[r2SCAN+SOC] Sc5As3 (P63/mcm), neutral As interstitial, 32-atom cell: density of states within about 0.4 eV of the Fermi energy = 0.705 states/eV per atom
[r2SCAN+D3(BJ)-ATM] Ag2CuSnS4 (I-4): density of states within about 0.4 eV of the Fermi energy = 0.560 states/eV per atom
[DFT (r2SCAN)] Co5Ni3Ag2 (P3m1), Rh_Co (site 5 of 5), 20% Rh-doped: density of states within about 0.4 eV of the Fermi energy = 0.813 states/eV per atom, near-E_F spin polarization = -61.89 %, net spin magnetization integrated over the cell = 10.4 μB, highest spin magnetic moment among all atomic sites = 2.072 μB
[vdW-DF2] ordered SnS1.5Te0.5 (P1): density of states within about 0.4 eV of the Fermi energy = 0.186 states/eV per atom
[hybrid DFT (HSE06)] BaCu2In (R-3m), neutral O_i, 32-atom simulation cell: density of states within about 0.4 eV of the Fermi energy = 0.405 states/eV per atom
[DFT (r2SCAN)] Ta3V2N5 (P-6m2), neutral Vac_Ta (site 1 of 2), 40-atom simulation cell: density of states within about 0.4 eV of the Fermi energy = 0.192 states/eV per atom
[DFT (PBEsol)] permingeatite (Cu3SbSe4), Nb_Sb, substitution level 1/4: density of states within about 0.4 eV of the Fermi energy = 0.372 states/eV per atom
[N12] NbRh (P4/mmm): density of states within about 0.4 eV of the Fermi energy = 0.888 states/eV per atom
[SCAN] cubic Laves phase ZrCo2, W_Zr, substitution level 1/8: density of states within about 0.4 eV of the Fermi energy = 1.253 states/eV per atom
[SCAN+rVV10] Ta4Cr7Mo (C222_1), pair in the middle configuration: density of states within about 0.4 eV of the Fermi energy = 0.978 states/eV per atom
[OFR2] LaIrAuAl5 (Imm2): density of states within about 0.4 eV of the Fermi energy = 0.327 states/eV per atom
[DFT (PBEsol)] Hf3Zr3In (P63/m), neutral Hf-on-In antisite, 28-atom cell: density of states within about 0.4 eV of the Fermi energy = 1.028 states/eV per atom
[r2SCAN+SOC] Ti2Ru (I4/mmm): density of states within about 0.4 eV of the Fermi energy = 0.973 states/eV per atom
[DFT (PBEsol)] Zr2PtPdAlGa (Amm2): density of states within about 0.4 eV of the Fermi energy = 0.568 states/eV per atom, formation energy referenced to the P-6m2 phases of Zr2PtPdGa2 and Zr2PtPdAl2 = 9.467 meV per atom
[DFT (PBEsol)] Ta3WCu4Al4 (Cm): density of states within about 0.4 eV of the Fermi energy = 0.425 states/eV per atom, isotropic shear modulus μ (Hill approximation) = 114.7 GPa, Young's modulus (Voigt–Reuss–Hill average) = 286.7 GPa, Poisson's ratio (Hill) = 0.250
[hybrid DFT (HSE06)] Au5Sb3 (Pmm2) (remark: doubtful): density of states within about 0.4 eV of the Fermi energy = 0.288 states/eV per atom
[DFT (r2SCAN)] K2PdNiH6 (P-3m1): density of states within about 0.4 eV of the Fermi energy = 0.091 states/eV per atom
[DFT (r2SCAN)] Ta3Mo13 (Amm2), Hf substituting for Ta (site 1 of 2), 1 in 6: density of states within about 0.4 eV of the Fermi energy = 0.494 states/eV per atom
[DFT (LDA)] NbWMoS6 (P3m1): density of states within about 0.4 eV of the Fermi energy = 0.259 states/eV per atom
[hybrid DFT (HSE06)] Sr5Ge2Si (I4/mcm), neutral N interstitial, 32-atom cell: density of states within about 0.4 eV of the Fermi energy = 0.469 states/eV per atom
[hybrid DFT (HSE06)] ScIr2In (Fm-3m) (remark: doubtful: the average over energy may be far from the value at the Fermi level itself, and can even change the other way): density of states within about 0.4 eV of the Fermi energy = 0.172 states/eV per atom
[DFT (r2SCAN)] CoCu2Al4 (R-3m), neutral Co_Cu, 28-atom simulation cell: density of states within about 0.4 eV of the Fermi energy = 0.418 states/eV per atom, near-E_F spin polarization = -24.87 %, net spin magnetization integrated over the cell = 4.774 μB, highest spin magnetic moment among all atomic sites = 1.169 μB
[OFR2] 1T-SiTe2 (P-3m1): density of states within about 0.4 eV of the Fermi energy = 0.457 states/eV per atom
[MGGAC] Ti2Pt2Se5Te3 (P3m1), neutral Te_i, 36-atom simulation cell: density of states within about 0.4 eV of the Fermi energy = 0.314 states/eV per atom, near-E_F spin polarization = 11.25 %, net spin magnetization integrated over the cell = 0.685 μB, highest spin magnetic moment among all atomic sites = 0.555 μB